Computed values

- C16H13BrO4 [P-1, No. 2]: r2SCAN+rVV10 formation enthalpy -0.2 eV atom⁻¹
- Ba3Ag4Al7 [C2/m, No. 12]: r2SCAN meta-GGA PDOS(EF) of barium 5d orbitals per eV per atom of Ba 0.57, PDOS(EF) of silver 4d orbitals per eV per atom of Ag 0.050, PDOS(EF) of aluminum 3p orbitals per eV per atom of Al 0.37
- SrRhNpO6 [P-31c, No. 163]: r2SCAN meta-GGA net magnetic moment μ 0.0 μB/atom
- Pr2Ni12P7 [P-6, No. 174]: r2SCAN meta-GGA imaginary dielectric function ε2 (interband only) at 3 eV 10, imaginary dielectric function ε2 (interband only) at 5 eV 7.7